Simulation summary

compound  space group  theory  remark  result
rhombohedral GaAlB3N5  R3m  PET-MAD-S 1.6 (machine-learned potential)  -  Hill-averaged shear modulus G_H 171.1 GPa; Hill-averaged Young's modulus 425.9 GPa; elastic stiffness c11 498.5 GPa; elastic stiffness c12 176.8 GPa; elastic stiffness c13 99.18 GPa; elastic stiffness c33 776.1 GPa
orthorhombic CrNi5  Cmmm  MACE-MPA-0 (machine-learned potential)  -  Hill-averaged shear modulus G_H 106.0 GPa; Hill-averaged Young's modulus 271.7 GPa; Poisson's ratio ν_H in the Hill approximation 0.282; longitudinal sound velocity v_l (polycrystalline) 6.354 km s⁻¹; transverse elastic wave velocity in the polycrystal 3.501 km s⁻¹; Debye temperature from elastic constants 521.4 K
tetragonal Hg5SeTe4  I-4m2  Stillinger-Weber (force field)  -  Hill-averaged shear modulus G_H 15.04 GPa; Hill-averaged Young's modulus 40.51 GPa; elastic stiffness c11 65.96 GPa; elastic stiffness c12 29.48 GPa; elastic stiffness c13 36.50 GPa; elastic stiffness c33 58.80 GPa
tetragonal Fe3RuCu2Al6  I4mm  PET-OMat-S (machine-learned potential)  -  Hill-averaged shear modulus G_H 84.61 GPa; Hill-averaged Young's modulus 214.1 GPa; maximum phonon frequency at Γ (simulation cell) 369.3 1/cm; mixing enthalpy with respect to P4/mmm Fe2CuAl3 and P4/mmm Ru2CuAl3 10.85 meV/atom; Poisson's ratio ν_H in the Hill approximation 0.265; longitudinal sound velocity v_l (polycrystalline) 6.573 km s⁻¹
tetragonal ZrTaGa4Al6  I-42m  PET-OMat-S (machine-learned potential)  -  Hill-averaged shear modulus G_H 26.21 GPa; Hill-averaged Young's modulus 71.44 GPa; maximum phonon frequency at Γ (simulation cell) 333.8 1/cm; mixing enthalpy with respect to P-4m2 TaGa2Al3 and P-4m2 ZrGa2Al3 5.787 meV/atom; Poisson's ratio ν_H in the Hill approximation 0.363
tetragonal Pb4SbSe2Br  I4/mmm  PBEsol  -  Hill-averaged shear modulus G_H 20.07 GPa; Hill-averaged Young's modulus 52.43 GPa; elastic stiffness c11 109.5 GPa; elastic stiffness c12 17.30 GPa; elastic stiffness c13 9.91 GPa; elastic stiffness c33 112.4 GPa
Nb4C3N  P4/mmm  PET-MAD-S 1.6 (machine-learned potential)  -  Hill-averaged shear modulus G_H 118.2 GPa; Hill-averaged Young's modulus 305.0 GPa; elastic stiffness c11 383.0 GPa; elastic stiffness c12 242.5 GPa; elastic stiffness c13 101.6 GPa; elastic stiffness c33 527.9 GPa
orthorhombic K2Li2SeS  Imma  PBEsol  -  Hill-averaged shear modulus G_H 17.46 GPa; Hill-averaged Young's modulus 43.30 GPa; maximum phonon frequency at Γ (simulation cell) 393.9 1/cm; mixing enthalpy with respect to P4/nmm KLiSe and P4/nmm KLiS 4.377 meV/atom; Poisson's ratio ν_H in the Hill approximation 0.240; longitudinal sound velocity v_l (polycrystalline) 4.515 km s⁻¹
monoclinic Al2Ga2TiO8  C2/m  HSEsol  -  Hill-averaged shear modulus G_H 91.94 GPa; Hill-averaged Young's modulus 237.8 GPa; maximum phonon frequency at Γ (simulation cell) 895.1 1/cm; mixing enthalpy with respect to C2/m Ga4TiO8 and C2/m Al4TiO8 11.71 meV/atom; Poisson's ratio ν_H in the Hill approximation 0.293; longitudinal sound velocity v_l (polycrystalline) 8.371 km s⁻¹
tetragonal Cd2SnSiSb4  I-4  SevenNet-l3i5 (machine-learned potential)  -  Hill-averaged shear modulus G_H 10.74 GPa; Hill-averaged Young's modulus 29.45 GPa; elastic stiffness c11 49.51 GPa; elastic stiffness c12 34.26 GPa; elastic stiffness c13 32.07 GPa; elastic stiffness c33 46.70 GPa
hexagonal MgLu2N  P6_3/mmc  PET-OMat-S (machine-learned potential)  -  Hill-averaged shear modulus G_H 31.95 GPa; Hill-averaged Young's modulus 81.81 GPa; elastic stiffness c11 130.2 GPa; elastic stiffness c12 41.86 GPa; elastic stiffness c13 25.28 GPa; elastic stiffness c33 116.2 GPa
rhombohedral Ni6In5Sn  R32  MACE-MPA-0 (machine-learned potential)  -  Hill-averaged shear modulus G_H 24.35 GPa; Hill-averaged Young's modulus 66.68 GPa; maximum phonon frequency at Γ (simulation cell) 200.6 1/cm; mixing enthalpy with respect to P63/mmc NiSn and P63/mmc NiIn -1.100 meV/atom; Poisson's ratio ν_H in the Hill approximation 0.369; longitudinal sound velocity v_l (polycrystalline) 3.826 km s⁻¹
rhombohedral SrZnC2O6  R-3  SevenNet-l3i5+D3(BJ) (machine-learned potential)  -  Hill-averaged shear modulus G_H 29.62 GPa; Hill-averaged Young's modulus 79.80 GPa; elastic stiffness c11 164.1 GPa; elastic stiffness c12 84.91 GPa; elastic stiffness c13 60.33 GPa; elastic stiffness c33 92.44 GPa
Li2TlGaSe4  I-4  PET-OMAD-S+D3(BJ) (machine-learned potential)  -  Hill-averaged shear modulus G_H 13.79 GPa; Hill-averaged Young's modulus 36.90 GPa; elastic stiffness c11 47.41 GPa; elastic stiffness c12 30.21 GPa; elastic stiffness c13 33.43 GPa; elastic stiffness c33 54.53 GPa
monoclinic InGaB3Sb5  Cm  MACE-MPA-0 (machine-learned potential)  -  Hill-averaged shear modulus G_H 26.01 GPa; Hill-averaged Young's modulus 69.32 GPa; Poisson's ratio ν_H in the Hill approximation 0.333; hardness (Vickers, empirical estimate) 3.927 GPa; longitudinal sound velocity v_l (polycrystalline) 4.187 km s⁻¹; transverse elastic wave velocity in the polycrystal 2.096 km s⁻¹
orthorhombic MoZr2N  Immm  PET-MAD-S 1.6 (machine-learned potential)  -  Hill-averaged shear modulus G_H 45.85 GPa; Hill-averaged Young's modulus 124.3 GPa; Poisson's ratio ν_H in the Hill approximation 0.355; longitudinal sound velocity v_l (polycrystalline) 5.260 km s⁻¹; transverse elastic wave velocity in the polycrystal 2.490 km s⁻¹; Debye temperature from elastic constants 328.2 K
SnN2  Pa-3  PET-OMAD-S (machine-learned potential)  -  Hill-averaged shear modulus G_H 145.7 GPa; Hill-averaged Young's modulus 349.9 GPa; elastic stiffness c11 394.4 GPa; elastic stiffness c12 95.20 GPa; elastic stiffness c44 143.1 GPa; Poisson's ratio ν_H in the Hill approximation 0.201
rhombohedral In2Al5P3As4  R3m  PET-OMAD-S (machine-learned potential)  -  Hill-averaged shear modulus G_H 34.36 GPa; Hill-averaged Young's modulus 88.33 GPa; elastic stiffness c11 121.8 GPa; elastic stiffness c12 46.20 GPa; elastic stiffness c13 37.46 GPa; elastic stiffness c33 131.1 GPa
SrSiN2  Cmce  MACE-MPA-0 (machine-learned potential)  doubtful: the cell is unstable against strain in DFT  Hill-averaged shear modulus G_H 27.75 GPa; Hill-averaged Young's modulus 76.79 GPa; Poisson's ratio ν_H in the Hill approximation 0.383; longitudinal sound velocity v_l (polycrystalline) 5.892 km s⁻¹; transverse elastic wave velocity in the polycrystal 2.562 km s⁻¹; Debye temperature from elastic constants 356.5 K
tetragonal Sb3O4Br  P4/mmm  MACE-MPA-0 (machine-learned potential)  -  Hill-averaged shear modulus G_H 23.39 GPa; Hill-averaged Young's modulus 60.87 GPa; elastic stiffness c11 144.8 GPa; elastic stiffness c12 77.95 GPa; elastic stiffness c13 16.63 GPa; elastic stiffness c33 47.54 GPa
YGe2TaO8  I-4m2  PET-OMat-S (machine-learned potential)  -  Hill-averaged shear modulus G_H 78.65 GPa; Hill-averaged Young's modulus 206.3 GPa; elastic stiffness c11 322.9 GPa; elastic stiffness c12 64.01 GPa; elastic stiffness c13 120.2 GPa; elastic stiffness c33 419.8 GPa
rhombohedral AlIrF6  R-3  LDA  -  Hill-averaged shear modulus G_H 43.98 GPa; Hill-averaged Young's modulus 108.6 GPa; maximum phonon frequency at Γ (simulation cell) 676.8 1/cm; mixing enthalpy with respect to R-3c IrF3 and R-3c AlF3 49.08 meV/atom; transverse elastic wave velocity in the polycrystal 2.578 km s⁻¹; Debye temperature from elastic constants 389.1 K
trigonal In2Au2Sn  P-3m1  MACE-MPA-0 (machine-learned potential)  -  Hill-averaged shear modulus G_H 6.85 GPa; Hill-averaged Young's modulus 19.58 GPa; elastic stiffness c11 60.35 GPa; elastic stiffness c12 42.58 GPa; elastic stiffness c13 40.34 GPa; elastic stiffness c33 48.55 GPa
tetragonal Cs3KAuCl3  P4/mmm  MACE-MPA-0 (machine-learned potential)  -  Hill-averaged shear modulus G_H 6.17 GPa; Hill-averaged Young's modulus 16.02 GPa; maximum phonon frequency at Γ (simulation cell) 123.6 1/cm; mixing enthalpy with respect to Pm-3m K4AuCl3 and Pm-3m Cs4AuCl3 12.75 meV/atom; Poisson's ratio ν_H in the Hill approximation 0.298; longitudinal sound velocity v_l (polycrystalline) 2.430 km s⁻¹
cubic NbRuFe4  F-43m  MACE-MPA-0 (machine-learned potential)  -  Hill-averaged shear modulus G_H 71.74 GPa; Hill-averaged Young's modulus 186.1 GPa; elastic stiffness c11 241.0 GPa; elastic stiffness c12 108.7 GPa; elastic stiffness c44 75.76 GPa; Poisson's ratio ν_H in the Hill approximation 0.297
tetragonal TiCoIrSn  I-4m2  SevenNet-0 (machine-learned potential)  doubtful: it relaxed to a cell whose proportions differ from the given one's by over 8%  Hill-averaged shear modulus G_H 18.53 GPa; Hill-averaged Young's modulus 53.71 GPa; elastic stiffness c11 209.6 GPa; elastic stiffness c12 140.4 GPa; elastic stiffness c13 184.4 GPa; elastic stiffness c33 215.6 GPa
orthorhombic NbVPd8  Cmmm  PET-OMat-S (machine-learned potential)  -  Hill-averaged shear modulus G_H 56.71 GPa; Hill-averaged Young's modulus 152.5 GPa; Poisson's ratio ν_H in the Hill approximation 0.345; longitudinal sound velocity v_l (polycrystalline) 4.721 km s⁻¹; transverse elastic wave velocity in the polycrystal 2.298 km s⁻¹; Debye temperature from elastic constants 309.0 K
rhombohedral HgHfF6  R-3  PBEsol  -  Hill-averaged shear modulus G_H 7.16 GPa; Hill-averaged Young's modulus 14.77 GPa; elastic stiffness c11 13.93 GPa; elastic stiffness c12 -5.75 GPa; elastic stiffness c13 5.50 GPa
orthorhombic MoTi3C2Si2  Pmm2  SevenNet-l3i5 (machine-learned potential)  -  Hill-averaged shear modulus G_H 70.93 GPa; Hill-averaged Young's modulus 183.9 GPa; Poisson's ratio ν_H in the Hill approximation 0.296; longitudinal sound velocity v_l (polycrystalline) 6.996 km s⁻¹; transverse elastic wave velocity in the polycrystal 3.765 km s⁻¹; Debye temperature from elastic constants 528.7 K
orthorhombic HfSi3C4  Amm2  GFN1-xTB (tight binding)  -  Hill-averaged shear modulus G_H 75.44 GPa; Hill-averaged Young's modulus 196.8 GPa; Poisson's ratio ν_H in the Hill approximation 0.304; longitudinal sound velocity v_l (polycrystalline) 7.193 km s⁻¹; transverse elastic wave velocity in the polycrystal 3.817 km s⁻¹
Rb4KH5  R-3m  BEEF-vdW  -  Hill-averaged shear modulus G_H 8.88 GPa; Hill-averaged Young's modulus 21.21 GPa; elastic stiffness c11 22.99 GPa; elastic stiffness c12 5.60 GPa; elastic stiffness c13 5.99 GPa
rhombohedral Ba2AgP  R3m  PET-MAD-S 1.6+D3(BJ) (machine-learned potential)  -  Hill-averaged shear modulus G_H 13.14 GPa; Hill-averaged Young's modulus 34.10 GPa; elastic stiffness c11 44.23 GPa; elastic stiffness c12 20.94 GPa; elastic stiffness c13 19.61 GPa; elastic stiffness c33 43.56 GPa